Computed values

ordered NbWTe1.5Se2.5, sheet by DFT-PBE (remark: doubtful: it includes the strain energy of another functional's geometry) -> enthalpy of mixing from the two-dimensional end members NbWSe4 and NbWTe4 of the same structure type 11.98 meV/atom